{"formula": "antifluorite K2OsBr6", "case": "neutral Br_Os, 36-atom host supercell", "xc": "r²SCAN", "remark": "doubtful: the cell's symmetry or starting geometry may have kept it from a lower structure", "average outward displacement of the defect's nearest neighbors [Å]": 0.299, "largest displacement magnitude among host-lattice atoms [Å]": 0.299}
{"formula": "Ge7SSe2Te4", "sg": "Cm", "case": "neutral Se_Te (site 3 of 4), 42-atom host supercell", "xc": "r²SCAN", "average outward displacement of the defect's nearest neighbors [Å]": -0.065, "largest displacement magnitude among host-lattice atoms [Å]": 0.157}
{"formula": "ordered Mg0.4Cd0.6Te", "sg": "Cm", "case": "neutral V_Te (site 2 of 5), 30-atom host supercell", "xc": "r²SCAN", "average outward displacement of the defect's nearest neighbors [Å]": -0.302, "largest displacement magnitude among host-lattice atoms [Å]": 1.233}
{"formula": "Si2C3", "sg": "Cm", "case": "neutral V_C (site 3 of 6), 50-atom host supercell", "xc": "r²SCAN", "remark": "doubtful: the result may have an error that comes from the set-up or the analysis", "average outward displacement of the defect's nearest neighbors [Å]": 0.325}
{"formula": "Ga5Al3As2Sb6", "sg": "Pm", "case": "neutral V_Sb (site 6 of 6), 32-atom host supercell", "xc": "r²SCAN", "average outward displacement of the defect's nearest neighbors [Å]": -0.003, "largest displacement magnitude among host-lattice atoms [Å]": 0.563}
{"formula": "Ag2CoSn3Se8", "sg": "R-3m", "case": "neutral Sn vacancy, 28-atom cell", "xc": "GGA-PBEsol", "average outward displacement of the defect's nearest neighbors [Å]": -0.156, "largest displacement magnitude among host-lattice atoms [Å]": 0.427}
{"formula": "Pb3TiSn2O9", "sg": "P3m1", "case": "neutral V_Sn (site 1 of 2), 30-atom host supercell", "xc": "r²SCAN", "average outward displacement of the defect's nearest neighbors [Å]": 0.121, "largest displacement magnitude among host-lattice atoms [Å]": 0.710}
{"formula": "Cs5Nb2S4Br9", "sg": "Immm", "case": "neutral Nb_Br (site 1 of 3), 40-atom host supercell", "xc": "HSE06", "average outward displacement of the defect's nearest neighbors [Å]": 0.101, "largest displacement magnitude among host-lattice atoms [Å]": 0.140}
{"formula": "Pb7Se4Te3", "sg": "Immm", "case": "neutral Pb_Se (site 2 of 2), 28-atom host supercell", "xc": "r²SCAN", "average outward displacement of the defect's nearest neighbors [Å]": 0.053, "largest displacement magnitude among host-lattice atoms [Å]": 0.094}
{"formula": "Sc8P3Te3S", "sg": "R-3m", "case": "neutral Te_Sc (5-fold site), 30-atom host supercell", "xc": "r²SCAN", "average outward displacement of the defect's nearest neighbors [Å]": 0.024, "largest displacement magnitude among host-lattice atoms [Å]": 0.106}
{"formula": "BaPt4Pd8", "sg": "C2/m", "case": "neutral Pt-on-Pd antisite (14-fold site), 26-atom cell", "xc": "r²SCAN", "average outward displacement of the defect's nearest neighbors [Å]": -0.002, "largest displacement magnitude among host-lattice atoms [Å]": 0.030}
{"formula": "GaAl5As6", "sg": "Pmm2", "case": "neutral Ga_Al (site 3 of 3), 24-atom host supercell", "xc": "GGA-PBEsol", "average outward displacement of the defect's nearest neighbors [Å]": -0.002, "largest displacement magnitude among host-lattice atoms [Å]": 0.005}
{"formula": "Fe3GaSn2", "sg": "P6/mmm", "case": "neutral Ga-on-Sn antisite, 36-atom cell", "xc": "r²SCAN", "average outward displacement of the defect's nearest neighbors [Å]": -0.058, "largest displacement magnitude among host-lattice atoms [Å]": 0.094}
{"formula": "Y2IrPdC", "sg": "P4/mmm", "case": "neutral Ir vacancy, 40-atom cell", "xc": "r²SCAN", "average outward displacement of the defect's nearest neighbors [Å]": -0.004, "largest displacement magnitude among host-lattice atoms [Å]": 0.132}
{"formula": "Cd3S2Se", "sg": "Immm", "case": "neutral V_S, 30-atom host supercell", "xc": "r²SCAN", "average outward displacement of the defect's nearest neighbors [Å]": 0.181, "largest displacement magnitude among host-lattice atoms [Å]": 0.213}
{"formula": "Tl2Cu2GeTe4", "sg": "Fmm2", "case": "neutral Tl_Te (site 2 of 2), 36-atom host supercell", "xc": "r²SCAN", "average outward displacement of the defect's nearest neighbors [Å]": 0.155, "largest displacement magnitude among host-lattice atoms [Å]": 0.312}
{"formula": "Hf3Rh4In", "sg": "R-3m", "case": "neutral V_In, 32-atom host supercell", "xc": "r²SCAN", "average outward displacement of the defect's nearest neighbors [Å]": -0.021, "largest displacement magnitude among host-lattice atoms [Å]": 0.076}
{"formula": "NaInGe", "sg": "F-43m", "case": "neutral V_Ge, 24-atom host supercell", "xc": "r²SCAN", "average outward displacement of the defect's nearest neighbors [Å]": -0.121, "largest displacement magnitude among host-lattice atoms [Å]": 0.467}
{"formula": "AlB4N5", "sg": "I-4", "case": "neutral Al_B, 30-atom host supercell", "xc": "HSE06", "average outward displacement of the defect's nearest neighbors [Å]": 0.190, "largest displacement magnitude among host-lattice atoms [Å]": 0.206}
{"formula": "TiTa2Ru6Al3", "sg": "P-3m1", "case": "neutral V_Ru (next to 4 Al and 4 Ta), 36-atom host supercell", "xc": "r²SCAN", "average outward displacement of the defect's nearest neighbors [Å]": -0.039, "largest displacement magnitude among host-lattice atoms [Å]": 0.057}
{"formula": "La2Pd4GaAs3", "sg": "P-4m2", "case": "neutral Ga_La, 30-atom host supercell", "xc": "r²SCAN", "average outward displacement of the defect's nearest neighbors [Å]": -0.007, "largest displacement magnitude among host-lattice atoms [Å]": 0.090}
{"formula": "Mg4ZrNb3N8", "sg": "R-3m", "case": "neutral V_Mg (site 1 of 2), 32-atom host supercell", "xc": "r²SCAN", "average outward displacement of the defect's nearest neighbors [Å]": 0.078, "largest displacement magnitude among host-lattice atoms [Å]": 0.091}
{"formula": "Co2NiCuAl4", "sg": "Amm2", "case": "neutral V_Cu, 32-atom host supercell", "xc": "r²SCAN", "average outward displacement of the defect's nearest neighbors [Å]": -0.035, "largest displacement magnitude among host-lattice atoms [Å]": 0.122}
{"formula": "Ta11Nb", "sg": "C2/m", "case": "neutral Ta vacancy (site 2 of 5), 36-atom cell", "xc": "r²SCAN", "average outward displacement of the defect's nearest neighbors [Å]": -0.164, "largest displacement magnitude among host-lattice atoms [Å]": 0.183}